Computed values

Compound  Space group  System  Theory  Remark  Result
LiGeBO4  I-4  Be on B's site, in the growth that favours it most  r2SCAN with HSE06 band edges  further charges may be stable  E$_{form}$ (E$_{F}$ at midgap) 0.74 eV
ZnCrFeO$_{4}$  Fd-3m  disordered solid solution  r2SCAN+U  -  mixing enthalpy 4.2 meV atom⁻¹; Ω (regular solution model) 0.059 eV per shared site; total spin moment per atom 0.00 μ_B/atom; ρ 5.33 g/cm3; volume in excess of the Vegard's law prediction 0.1 %
Ba$_{3}$LaIrO$_{6}$  R-3c  (01-12) surface, terminated by half a plane of BaLa over O  DFT (r2SCAN)  The ionisation energy lies outside the usual range, so it may be wrong  Ba surface-atom displacement along the outward normal, referenced to the slab center -0.13 angstrom; La surface-atom displacement along the outward normal, referenced to the slab center -0.04 angstrom
C22H8F8  P-1  F vacancy, site 2i at 0.49 0.99 0.35  hybrid DFT (HSE06)  -  acceptor ionization energy (0/−1) 1.71 eV; (0/−1) defect level below the bottom of the conduction band 1.72 eV